DFT results

1. VNbC2 [P-6m2]: DFT-HSE06 bulk elastic modulus 261 GPa
2. ScPtGa [P6_3/mmc]: DFT-HSE06 bulk elastic modulus 133 GPa
3. Ga2AlPAs2 [Cm]: PET-OMat-S (machine-learned potential) bulk elastic modulus 66 GPa
4. ordered Ba0.5Ca0.5AgAs0.25P0.75 [Cm]: PET-MAD-S 1.6 (machine-learned potential) bulk elastic modulus 57 GPa
5. LiTiRhPb [F-43m]: AM05 bulk elastic modulus 125 GPa
6. Ag2CdGeTe4 [I-42m]: MACE-MPA-0 (machine-learned potential) bulk elastic modulus 34 GPa
7. In3SeS [P2/m]: PET-OMAD-S (machine-learned potential) bulk elastic modulus 42 GPa
8. Nb3WB4 [Cm]: PET-OMat-S (machine-learned potential) bulk elastic modulus 274 GPa
9. Ca2Pt5AuAl4 [Cmmm]: PET-OMAD-S (machine-learned potential) bulk elastic modulus 132 GPa
10. ZnTaVO6 [P1]: DFT-HSE06 bulk elastic modulus 34 GPa
11. TaRuNiZn [F-43m]: SevenNet-l3i5 (machine-learned potential) bulk elastic modulus 209 GPa
12. BaAuAl6 [P4/mmm]: DFT-PBEsol bulk elastic modulus 73 GPa
13. rock-salt baria [Fm-3m]: DFT-PBEsol bulk elastic modulus 78 GPa [observed: bulk modulus 69 GPa (NaCl type)]
14. ordered Ga0.5Al0.5As0.75Sb0.25 [C2]: GFN1-xTB (tight binding) bulk elastic modulus 61 GPa
15. Ta2W5 [R-3m]: EAM (force field) bulk elastic modulus 269 GPa
16. ordered Al0.25Sc0.25In0.5N [R-3m]: PET-OMat-S+D3(BJ) (machine-learned potential) bulk elastic modulus 193 GPa